First-principles data

Calculations on Ce-doped m-HfO2 (P21/c), 6.25 cat% Ce (+2% biaxial strain relative to the polar phase's (001) plane, lowest-energy orientation for this phase, one Hf30Ce2O64 SQS cell) with DFT-PBEsol (remark: not checked against measurements) yield a shortest edge of the pseudocubic cell of 5.143 Å, a middle edge of the pseudocubic cell of 5.146 Å and a longest edge of the pseudocubic cell of 5.352 Å. Calculations on one Co atom on free-standing monolayer 1H-WSe2 with a vacancy of one W and three of its Se neighbours (cut from the upper face) (where it lands from below) with r2SCAN+rVV10 (remark: this method missed its lab check) yield a height above the sheet's mid-plane of -0.56 Å.